First-principles data

BaSrZnP2 (Cmc21) was studied in GGA-PBEsol (remark: without LO-TO splitting), where its maximum zone-center phonon frequency (no LO-TO splitting) equals 275 cm⁻¹.